* Pd5AuCu2 (#139), point defect C_i×, 32-atom supercell, elemental reference states: DFT-PBEsol defect formation energy 1.16 eV
* MoVSe4 (#51), point defect Va_Mo×, 24-atom supercell, elemental reference states: r²SCAN+rVV10 (remark: doubtful: it includes the strain energy of another functional's geometry) defect formation energy 3.95 eV